Simulation summary

- cubic WO3: GW (G0W0@PBE) computed band gap 0.99 eV; vs expt.: WO3 (P21/c): band gap = 2.6 eV
- Ga8Se5S3 (P3m1), +0.5% biaxial strain in the (0001) plane: HSE06@PBE computed band gap 1.78 eV
- HfAl2ZnO6 (No. 164): r2SCAN+rVV10 computed band gap 1.37 eV
- Si8C3Ge5 (No. 6): GFN1-xTB (tight binding) computed band gap 0.00 eV
- TiTaMo6 (P4/mmm): SCAN computed band gap 0.00 eV
- Ni2CoMgC (No. 123), +3% shear strain between [100] and [001]: PBEsol computed band gap 0.00 eV
- AlAsO4 (No. 152): HSE06@PBE computed band gap 6.20 eV
- PbCsFBr2 (No. 123), -2.25% uniaxial strain along [110]: PBE0@PBE computed band gap 2.92 eV